Simulation summary

DFT (r2SCAN) predicts that monoclinic Si4TaTi [No. 6] (remark: doubtful: it includes the strain energy of another functional's geometry) has a relative energy vs. the P21/m ordering with 67% heteroatomic pairs of 1.454 meV/atom.